B3LYP-D4/C-PCM with no outer waters predicts that [Ru(NH3)6]³⁺ in aqueous solution (octahedral, doublet) has a highest harmonic frequency of 3539 cm⁻¹.

PBEsol ΔSCF on HSE06 geometries gives a Si atom (bonded to 4 O at 1.60 to 1.63 Å; 5.6 Å into the amorphous SiO2 from the interface) in a stack of nitrided SiO2 on the (11-20) face of 4H-SiC (remark: atoms' shifts narrowly missed their lab check; one small model of the interface; the frozen core made Si's shifts 12% too large in test molecules; includes this model's interface dipole) a Si 2p binding energy shift relative to the average inside the 4H-SiC of 2.58 eV, an initial-state Si 2p core-level BE shift with the mean line inside the 4H-SiC taken as zero of 0.99 eV and a final-state part of the Si 2p CLS (vs. 4H-SiC interior mean) of 1.59 eV.